DFT results

compound; space group; method; ΔE_f [eV atom⁻¹]
RbCs2I3; #139; GGA-PBEsol; -1.69